Simulation summary

LDA predicts that orthorhombic CaCu2GaGe(100) [Imm2, no. 44] (12.0 Å film) (remark: doubtful: it includes the strain energy of another functional's geometry) has a specific surface energy of 1.15 J/m2.
HSE gives H_O (site 3 of 6) in monoclinic Ca7CuPt2O12 [C2, no. 5] (1 in 24) a theoretical E_gap (HOMO-LUMO) of 2.224 eV, a net spin magnetisation per cell of 1 μB and a largest single-site spin moment (m_max) of 0.705 μB.
rev-vdW-DF2 gives Ga_Au^{0} (site 1 of 3) in tetragonal ordered SrAu2Ga1.5Al0.5 [P-4m2, no. 115] (30-atom cell) a density of states within about 0.4 eV of the Fermi energy of 0.429 states/eV per atom.
GGA-PBEsol gives Zr_Sc in monoclinic ScInGe2O7 [C2, no. 5] (1 in 4) a ΔE_sub of 1.26 eV.
GGA-PBEsol gives Sb_P (next to 4 Al) in hexagonal GaAl2P3 [P63mc, no. 186] (1 in 18) a theoretical largest E_g near the Fermi energy of 1.193 eV and a theoretical E_gap (HOMO-LUMO) of 1.193 eV.
GGA-PBEsol gives LiCu2AgO4 [Pmm2] an enthalpy of formation of -0.72 eV per atom.
HSE gives tetragonal Sr2AgZn(110) [P4/mmm, no. 123] (10.9 Å film) a theoretical electronic band gap of 0.00 eV.
BEEF-vdW gives Sn5Ge4Si [C2] a density of states within about 0.4 eV of the Fermi energy of 0.097 states/eV per atom.
LDA+U gives tetragonal TmFe2Si2(100) [I4/mmm, no. 139] (3.9 Å film) a specific surface energy of 2.28 J/m2.
GGA-PBEsol gives orthorhombic Mn2Rh3Ge(010) [Cmmm, no. 65] (19.2 Å film) a specific surface energy of 1.65 J/m2.
HSE12s gives the (11-20) surface of ZrNbRuC [P-6m2] (6.2 Å film) a theoretical electronic band gap of 0.00 eV.
HSE predicts that orthorhombic ordered In0.4Ga0.6As0.8Sb0.2 [Imm2, no. 44] has an enthalpy of formation of -0.37 eV per atom.
r2SCAN+rVV10 gives N_O (4-fold site) in monoclinic HgWO4 [C2/c, no. 15] (1 in 16) a theoretical largest E_g near the Fermi energy of 1.342 eV and a theoretical E_gap (HOMO-LUMO) of 1.342 eV.
AM05 predicts that tetragonal Hf4RhZn [P4/mmm, no. 123] has a density of states within about 0.4 eV of the Fermi energy of 0.676 states/eV per atom.
HSE gives orthorhombic ordered Ta0.5Nb0.5Au2 [Cmmm, no. 65] a theoretical electronic band gap of 0.00 eV.
GGA-PBEsol predicts that P_C (site 2 of 2) in monoclinic Zr8C3N2 [C2/m, no. 12] (1 in 6) has a ΔE_sub of 0.60 eV.
r²SCAN predicts that the (101) surface of MgSc2Pd3 [P4/mmm] (9.3 Å film) has a mean distance to the closest neighbouring atom of 2.704 angstrom, a distance between the top and bottom atomic planes of the slab of 7.973 angstrom and a shortest interatomic distance d_min of 2.584 angstrom.
GGA-PBEsol gives Ag_Au^{0} (8-fold site) in monoclinic Sr3Au9Ag2 [C2/m, no. 12] (28-atom cell) a mean radial shift ⟨Δr⟩ of the defect's first neighbours (negative if inward) of -0.011 angstrom and a maximum host-atom displacement Δr_max of 0.025 angstrom.
LDA gives In substituting for Zn (next to 8 Ni) in ZrNi3Zn2 [P-3m1] (25% In) a density of states within about 0.4 eV of the Fermi energy of 0.627 states/eV per atom.
r²SCAN gives Tl5AgO2S [P4/mmm] an enthalpy of formation of -0.29 eV per atom.
r2SCAN+D3(BJ) predicts that monoclinic Cs2Ga2P2O [C2/m, no. 12] has a theoretical electronic band gap of 1.55 eV.
PBEsol+DMFT gives Ni_Co in L21 MnCo2Al (12.5% Ni) a long-time d-shell moment in the paramagnet (maximum over sites) of 3.241 μB and a highest instantaneous on-site magnetic moment of the d electrons of 3.462 μB.
HSE predicts that the (10-10) surface of YCoGa [P-62m] (6.0 Å film) (remark: doubtful: it includes the strain energy of another functional's geometry) has a specific surface energy of 1.47 J/m2.
LDA gives Ca_i^{0} in hexagonal CaC6 [P63/mmc, no. 194] (42-atom cell) (remark: doubtful: the cell, or its vacuum, may be too small for this result) a density of states within about 0.4 eV of the Fermi energy of 0.188 states/eV per atom.